DFT results

Al(i) in 4H-SiC (4H polytype, charge +1) was studied in HSE (remark: from a small supercell, whose images affect the defect strongly), where its distance from Al to Si (the 6th nearest Si) equals 2.49 Å and its stretching force constant between Al and Si (the 6th nearest Si) equals 6.6 eV/Å².